According to r2SCAN+rVV10, MgSiS3 (space group P21/m) has a hole density of states mass of 3.2 m_e, an effective density of valence states at 300 K of 1.4e+20 per cm³ and a distance to the next valence band of 0.10 eV.